First-principles data

Within HSE06+D3, a nanosheet of NiO$_{2}$ is found to have a calculated band gap of 3.1 eV.

monoclinic CdMgC$_{3}$ (P2/c, monoclinic) (2/2 superlattice) was studied in r2SCAN, where its average distance from Mg to its 6 nearest neighbors equals 2.449 Å and its average distance from Cd to its 6 nearest neighbors equals 2.520 Å.

trigonal TiHfBr$_{3}$Cl$_{3}$ (P-31m, trigonal) (2/2 superlattice) was studied in rev-vdW-DF2 (remark: doubtful), where its ΔE$_{f}$ equals -1.7 eV atom⁻¹.

Within PBEsol, Ni2MnFe (Pmma) (2 + 2 superlattice) (remark: not the ground state) is found to have a bulk elastic modulus of 218 GPa.

Within PBEsol, tetragonal AlScFe$_{6}$N (P4mm, tetragonal) (1/1 superlattice) is found to have a ΔE$_{f}$ of -0.3 eV atom⁻¹.

cubic GaCoRhMn (F-43m, cubic) was studied in r2SCAN, where its volume per atom equals 13 Å^3/atom.

Within WC, orthorhombic BiAg$_{2}$Sb (Pmma, orthorhombic) (1/1 superlattice) (remark: doubtful: it includes the strain energy of another functional's geometry) is found to have a ΔE$_{f}$ of 0.1 eV atom⁻¹.

AlB2-type WB$_{2}$ (P6/mmm, hexagonal) was studied in HSE06, where its density of states within about 0.4 eV of the Fermi energy equals 0.376 states/eV per atom.

Within PET-OMat-S (machine-learned potential), Cs2SnGeI6 (Fm-3m) (1 + 1 superlattice) is found to have a volume per atom of 47 Å^3/atom.

Within r2SCAN, orthorhombic NbTaNaLiSe$_{6}$ (Amm2, orthorhombic) (2/2 superlattice) is found to have a harmonic mean of the directional hole effective masses of 0.873 m_e.

Within PBEsol, tetragonal SnNiLaN (P4/nmm, tetragonal) is found to have a volume per atom of 18 Å^3/atom.

Within PBEsol, orthorhombic MoCoTa (Imma, orthorhombic) (1/1 superlattice) is found to have an average distance from Co to its 6 nearest neighbors of 2.485 Å.